* TbTh2Al6 (space group C2/m): r²SCAN (remark: 4f moments left out) net spin moment 0.0 Bohr magnetons per atom
* SrCu5 (space group P6/mmm): PBE net spin moment 0.0 Bohr magnetons per atom
* La2C2Cl (space group Imma): r²SCAN net spin moment 0.0 Bohr magnetons per atom
* Ca2ZnSi2O7 (space group P-421m): r²SCAN net spin moment 0.0 Bohr magnetons per atom
* CeIr2Zn2 (space group I4/mmm): r²SCAN (remark: the magnetic order is undecided) net spin moment 0.2 Bohr magnetons per atom
* CsMgP (space group P4/nmm): r2SCAN+rVV10 net spin moment 0.0 Bohr magnetons per atom
* BaTh3Ir2 (space group P6/mmm): r2SCAN+rVV10 net spin moment 0.0 Bohr magnetons per atom
* Hg5In2Te8 (space group P-4m2): PBE net spin moment 0.0 Bohr magnetons per atom